First-principles data

PBEsol+U predicts that TiCaSrO₄ in Cmcm (remark: doubtful) has a mean electron mass of 0.65 electron masses. HSE06 hybrid DFT predicts that Nb2SbO7F in Cmmm (+3% biaxial strain in the (001) plane) has a mean electron mass of 0.31 electron masses. r2SCAN+rVV10 gives Te₂Se in P6₃mc (uniaxial strain ε = +1.5% along [0001]) a mean electron mass of 0.12 electron masses. rVV10 predicts that C₄H₄GaI₃N₂ in P1̄ (+1.6% isotropic strain within the (001) plane) (remark: doubtful: the result may have an error that comes from the set-up or the analysis) has a mean electron mass of 3.52 electron masses. DFT (PBEsol) gives GaScF₆ in R3̄ (remark: doubtful: two programs disagree under PBEsol) a mean electron mass of 1.28 electron masses. DFT-LDA gives AlGaTe2 in Cm (remark: doubtful) a mean electron mass of 0.27 electron masses. r2SCAN meta-GGA gives cesium manganese bromide (CsMnBr₃) in P6₃/mmc (remark: not the ground state) a mean electron mass of 1.47 electron masses. DFT-LDA gives carbon disulfide (CS₂) in P4₂/mnm (pressurized to 6 GPa) a mean electron mass of 0.53 electron masses. rev-vdW-DF2 predicts that GaAlSe3 in Cmc21 (+2% uniaxial strain along [001], other dimensions held) has a mean electron mass of 0.12 electron masses. DFT (PBEsol) gives Pb₄ZnSSe₄ in I4/m a mean electron mass of 0.23 electron masses. HSE06 hybrid DFT gives MgAg₂GeS₄ in I4̄2m a mean electron mass of 0.19 electron masses. HISS+SOC predicts that C₁₀H₁₂P₂O₄ in P1̄ has a mean electron mass of 1.38 electron masses. AM05 predicts that ordered Ga₀.₅Al₀.₅As in P4̄m2 (strained +1.8% in shear between [100] and [001]) has a mean electron mass of 0.07 electron masses. r2SCAN meta-GGA predicts that ZnMnIn₂F₆ in Fm3̄m has a mean electron mass of 0.43 electron masses. vdW-DF gives TlKO in C2/m (+1.6% [100] uniaxial strain, lateral dimensions fixed) a mean electron mass of 0.42 electron masses. HISS predicts that CH₇N₇O₄ in Pc (-1% isotropic strain within the (001) plane) (remark: doubtful) has a mean electron mass of 5.64 electron masses. r2SCAN meta-GGA predicts that titanite-type CaGe₂O₅ in C2/c (strained +5.4% in shear between [100] and [010]) has a mean electron mass of 0.35 electron masses. DFT (PBEsol) gives layered perovskite strontium pyroniobate in Cmc2₁ (uniaxial strain ε = -1.6% along [001]) a mean electron mass of 0.85 electron masses. r2SCAN meta-GGA gives Li₂AgPSe₄ in I4̄2m (remark: doubtful) a mean electron mass of 0.50 electron masses. mTASK gives PbSrCl₆ in R3̄m a mean electron mass of 0.38 electron masses. optB88-vdW gives Mg2C in Fm-3m (-2.25% biaxial strain in the (001) plane, other dimensions held) a mean electron mass of 0.26 electron masses. HLE17 predicts that IrNbBa₂O₆ in Fm3̄m (remark: doubtful) has a mean electron mass of 0.39 electron masses. HISS predicts that C₆H₄N₂O₄ in P2₁/c has a mean electron mass of 2.46 electron masses. PBEsol+D3(BJ) predicts that tellurium tetrabromide (TeBr₄) in I4₁/amd has a mean electron mass of 1.21 electron masses. r2SCAN+D3(BJ) gives C₂₆H₂₆S₂ in P1̄ (pressurized to 2 GPa) (remark: doubtful) a mean electron mass of 2.62 electron masses. LAK gives rhombohedral cesium lead fluoride a mean electron mass of 0.90 electron masses. r2SCAN meta-GGA gives ZnCaBaSe₃ in P1 (P1 ordered phase, 67% dissimilar pairs) a mean electron mass of 0.27 electron masses. r2SCAN+D3(BJ) gives C2H6Cl5SeTa in Cmc21 (remark: doubtful) a mean electron mass of 4.92 electron masses. DFT (PBEsol) gives ordered Ag₂Al₀.₅Ga₀.₅BS₄ in C2 a mean electron mass of 0.21 electron masses. GFN1-xTB (tight binding) gives Si₂C₃ in C2/m a mean electron mass of 0.77 electron masses. DFT-LDA gives a two-dimensional (2D) nanosheet of ordered W₀.₅Mo₀.₅O₃ (biaxially strained in plane by +1.6%) a mean electron mass of 0.71 electron masses. r2SCAN+D3(BJ) predicts that V₂Se₅ in Pmmn has a mean electron mass of 0.93 electron masses.